Calculated properties

We ran r²SCAN on Ca2Ti6O11N2 (Cm) and found that its b-axis electron effective mass is 0.92 m0 and its m$_{e}$* along a is 2.1 m0.
When Sr2PtAgN (P4/mmm) is calculated with r²SCAN, the width of the energy range where the principal components of Re ε differ in sign is 0.00 eV and the avg. Im ε$_{inter}$ for λ from 800 to 2500 nm is 15.
We ran r2SCAN shifted to the HSE06 gap on LaVO4 (I41/a) and found that its ordinary index n$_{o}$ at 589 nm (E ⊥ c) is 2.20 and its real part of the refractive index for E ∥ c at 589 nm is 2.13.
When CsCu$_{2}$PuCl$_{8}$ (P-3m1) is calculated with r2SCAN+rVV10, the enthalpy of formation is -1.50 eV per atom.
When CsTbZnS$_{3}$ (Cmcm) is calculated with HSE06 (remark: 4f levels left out), the calculated energy band gap is 3.56 eV.
We ran r²SCAN on Sc$_{2}$Rh$_{4}$Ga$_{3}$ (C2/m) and found that its imaginary part of the interband dielectric function at 0.5 eV is 35, its imaginary part of the interband dielectric function at 0.75 eV is 35, its imaginary part of the interband dielectric function at 1 eV is 34, its imaginary part of the interband dielectric function at 1.25 eV is 31, its imaginary part of the interband dielectric function at 1.5 eV is 26 and its imaginary part of the interband dielectric function at 2 eV is 18.
We ran r²SCAN on LaPd$_{3}$Au$_{2}$ (P6/mmm) and found that its ⟨q$_{Bader}$⟩(La) is 1.79 e, its ⟨q$_{Bader}$⟩(Pd) is -0.26 e and its ⟨q$_{Bader}$⟩(Au) is -0.50 e.
When tolbachite (CuCl2) (C2/m) is calculated with r2SCAN+rVV10, the conduction-band density-of-states effective mass is 14 m0, the conduction band effective density of states N$_{c}$ at room temperature is 1.3e+21 per cm³, the energy difference from the first conduction band to the next with the same spin is 0.06 eV, the m$_{h}$ is 3.9 m0, the m*$_{DOS}$,h is 7.6 m0 and the N$_{V}$ (300 K) is 5.2e+20 per cm³.
When Tl3NpSb3S8 (R-3m) is calculated with r2SCAN+rVV10, the enthalpy of formation is -0.66 eV per atom.
We ran r²SCAN on cadmium metasilicate (C2/c) and found that its effective mass of holes at 12° to the ab-plane normal is 2.7 m0, its hole mass 12° off the a-axis is 4.5 m0 and its hole effective mass along b is 5.2 m0.
When LiBa$_{5}$Nb$_{4}$O$_{15}$ (R-3m) is calculated with r²SCAN, the Nb–O nearest-neighbor distance is 1.88 Å, the Li–O nearest-neighbor distance is 2.19 Å and the Ba–O nearest-neighbor distance is 2.76 Å.
We ran r²SCAN on SrPtCuAs2 (P4/nmm) and found that its modulus of rigidity is 39.3 GPa, its E is 104 GPa, its transverse contraction ratio is 0.32, its D$_{calc}$ is 8.43 g cm⁻³, its bulk modulus of elasticity is 94.6 GPa and its universal elastic anisotropy index is 0.11.
We ran r²SCAN on NaCrAsO (Pmma) and found that its Cr–O nearest-neighbor distance is 1.87 Å, its Na–O nearest-neighbor distance is 2.20 Å and its Cr–As nearest-neighbor distance is 2.61 Å.
We ran r2SCAN + spin-orbit coupling on Li$_{3}$Tl(NO$_{3}$)$_{4}$ (R32) and found that its energy separation of the spin-split valence bands is 1 meV, its conduction-band spin splitting is 20 meV and its spin-splitting coefficient α$_{CB}$ is 0.10 eV Å.
When Pt$_{2}$NbGa (P6$_{3}$/mmc) is calculated with r²SCAN, the volume is 16.4 Å3/atom.
When Y$_{2}$ThSi$_{4}$ (Immm) is calculated with r²SCAN, the D(E$_{F}$) is 0.36 per eV per atom.